Formula & Space group & Case & Functional & Result \\
\hline
ReCoB & Pnma & - & DFT (r2SCAN) & formation energy -0.22 eV per atom \\
Co₆NiGe & Fm3̄m & (111) surface plane & DFT (r2SCAN) & surface energy 1.75 J/m² \\
ordered In₀.₅Ga₁.₅Se₃ & Pc & - & r2SCAN+rVV10 & volume 25.8 Å³ per atom \\
CeCoC & P2₁/c & - & DFT (r2SCAN) & shear modulus 39 GPa; Young's modulus 105 GPa \\
CrFeAs2 & Pnnm & - & DFT (r2SCAN) & volume 16.1 Å³ per atom \\
IrS₂ & Fd3̄m & - & r2SCAN+rVV10 & net magnetic moment 0.00 μB per atom \\
SrAl₂Sb₂O₇ & R32 & - & DFT (r2SCAN) & bulk modulus 65 GPa \\
ThCu₅Sb₃ & P2₁/m & - & r2SCAN+rVV10 & density 8.94 g/cm³; energy above competing phases 110 meV/atom; cohesive energy 4.15 eV/atom; states at Fermi level 0.34 per eV per atom \\